First-principles data

HISS gives near-interface N_O plus H in an a-Al<sub>2</sub>O<sub>3</sub>/a-InGa<sub>3</sub>Zn<sub>2</sub>O<sub>8</sub> stack (0.2 angstroms inside the InGa<sub>3</sub>Zn<sub>2</sub>O<sub>8</sub> (amorphous) from interface 1) (remark: one site in one model; the passivant doesn't stay bonded at the defect; includes a wider rearrangement of the stack; an unsure charge correction; the same calculation in HSE06 missed its lab check) a (+4/0) charge transition level above the VBM of amorphous InGa<sub>3</sub>Zn<sub>2</sub>O<sub>8</sub> of 2.44 eV.